{"formula": "In4S", "sg": "I4/m, No. 87", "case": "(130) surface", "xc": "r2SCAN+rVV10", "remark": "perhaps lowered by a distortion", "surface energy [J/m²]": 0.39}
{"formula": "Ba4P2O", "sg": "Cmce, No. 64", "case": "(100) surface", "xc": "r²SCAN", "surface energy [J/m²]": 0.50}
{"formula": "Hf4MoN4", "sg": "I4/m, No. 87", "case": "(100) surface", "xc": "r²SCAN", "surface energy [J/m²]": 2.28}
{"formula": "CaIr4Si3", "sg": "P4/mmm, No. 123", "case": "(001) surface", "xc": "r²SCAN", "surface energy [J/m²]": 1.45}
{"formula": "Pd4AuIn3", "sg": "P4/mmm, No. 123", "case": "(201) surface", "xc": "r2SCAN+rVV10", "surface energy [J/m²]": 1.40}
{"formula": "Zn3Al2Te6", "sg": "C2, No. 5", "case": "(21-1) surface", "xc": "r²SCAN", "surface energy [J/m²]": 0.38}
{"formula": "CaTi(BO3)2", "sg": "R-3, No. 148", "case": "(2-1-16) surface", "xc": "r²SCAN", "surface energy [J/m²]": 0.92}
{"formula": "CsCl-type lead selenide", "case": "(100) surface", "xc": "r2SCAN+rVV10", "remark": "perhaps lowered by a distortion", "surface energy [J/m²]": 0.24}